Calculations on Cl on P's site in zinc-blende InP in F-43m (charge +2) with GGA-PBEsol yield a distance from Cl to In (the 4 nearest In) of 2.86 Å and a stretching force constant between Cl and In (the 4 nearest In) of 0.2 eV/Å².